DFT results

| Formula | Symmetry | Case | Method | Result |
|---|---|---|---|---|
| ScInGaAlO6 | R3 | +3% biaxial strain in the (0001) plane, other dimensions held | DFT-PBEsol | nearest-neighbor distance averaged over all atoms 2.010 Å; shortest In–neighbor distance in the first coordination shell 2.127 Å; distance from indium to the furthest atom in its first coordination sphere 2.329 Å |
| NiRu5 | No. 187 | same cell size and shape as Ru5Pt | DFT-PBEsol | nearest-neighbor distance averaged over all atoms 2.645 Å; avg. NN distance at the Ni site (12 neighbors) 2.672 Å |
| Sn3Fe13 | No. 221 | same cell size and shape as Fe13Ge3 | DFT-PBEsol | nearest-neighbor distance averaged over all atoms 2.381 Å; avg. NN distance at the Sn site (8 neighbors) 2.479 Å |
| PbSe | - | nanosheet, biaxial strain ε_∥ = +1.2% | DFT-PBE | nearest-neighbor distance averaged over all atoms 2.808 Å; thickness between the outermost atoms 2.867 Å; shortest Se–neighbor distance in the first coordination shell 2.808 Å; distance from selenium to the furthest atom in its first coordination sphere 3.151 Å |
| Sc3Al2N5 | Immm | +1.5% shear strain between [100] and [001] | DFT-PBEsol | nearest-neighbor distance averaged over all atoms 2.090 Å; shortest Sc–neighbor distance in the first coordination shell 2.163 Å; distance from scandium to the furthest atom in its first coordination sphere 2.229 Å |
| CrNb3S6 | P6322 | +1.5% biaxial strain in the (10-10) plane, other dimensions held | DFT-PBEsol | nearest-neighbor distance averaged over all atoms 2.415 Å; shortest S–neighbor distance in the first coordination shell 2.391 Å; distance from sulfur to the furthest atom in its first coordination sphere 2.497 Å |
| beta-MoGe2 | I4/mmm | +1% biaxial strain in the (001) plane, other dimensions held | DFT-PBE | nearest-neighbor distance averaged over all atoms 2.697 Å; shortest Mo–neighbor distance in the first coordination shell 2.732 Å; distance from molybdenum to the furthest atom in its first coordination sphere 2.803 Å |
| Mo3W | No. 51 | uniaxial strain ∥ [001]: +3.6%, transverse dimensions constant | DFT-PBEsol | nearest-neighbor distance averaged over all atoms 2.716 Å; shortest W–neighbor distance in the first coordination shell 2.716 Å; distance from tungsten to the furthest atom in its first coordination sphere 2.782 Å |
| AuCo3 | No. 221 | uniaxial strain ∥ [111]: +4.5%, transverse dimensions constant | DFT-PBEsol | nearest-neighbor distance averaged over all atoms 2.579 Å; shortest Co–neighbor distance in the first coordination shell 2.579 Å; distance from cobalt to the furthest atom in its first coordination sphere 2.657 Å |
| spinel Cr2ZnS4 | No. 227 | (001) plane strained biaxially by -2.4%, remaining dimensions unchanged | DFT-PBE | nearest-neighbor distance averaged over all atoms 2.324 Å; shortest Cr–neighbor distance in the first coordination shell 2.371 Å; distance from chromium to the furthest atom in its first coordination sphere 2.384 Å |
| AlAgCo | No. 156 | (0001) plane strained biaxially by +2.4%, remaining dimensions unchanged | DFT-PBE | nearest-neighbor distance averaged over all atoms 2.566 Å; shortest Ag–neighbor distance in the first coordination shell 2.799 Å; distance from silver to the furthest atom in its first coordination sphere 2.873 Å |
| AlZnScO4 | No. 160 | (0001) plane strained biaxially by -3%, remaining dimensions unchanged | DFT-PBEsol | nearest-neighbor distance averaged over all atoms 1.890 Å; shortest O–neighbor distance in the first coordination shell 1.802 Å; distance from oxygen to the furthest atom in its first coordination sphere 2.086 Å |
| Sn2ZrS2Se4 | No. 156 | same cell size and shape as TiSn2S2Se4 | rev-vdW-DF2 | nearest-neighbor distance averaged over all atoms 2.659 Å; avg. NN distance at the Zr site (6 neighbors) 2.682 Å |
| In3NP2 | No. 6 | (001) plane strained biaxially by -2.4%, remaining dimensions unchanged | DFT-r2SCAN | nearest-neighbor distance averaged over all atoms 2.297 Å; shortest In–neighbor distance in the first coordination shell 2.162 Å |
| BaFeO3 | P63/mmc | +6.75% shear strain between [1-100] and [11-20] | DFT-PBEsol | nearest-neighbor distance averaged over all atoms 2.048 Å; shortest Ba–neighbor distance in the first coordination shell 2.730 Å; distance from barium to the furthest atom in its first coordination sphere 3.034 Å |
| AgAl | R-3m | +2.4% uniaxial strain along [0001], other dimensions held | DFT-PBE | nearest-neighbor distance averaged over all atoms 2.852 Å; shortest Ag–neighbor distance in the first coordination shell 2.852 Å; distance from silver to the furthest atom in its first coordination sphere 2.966 Å |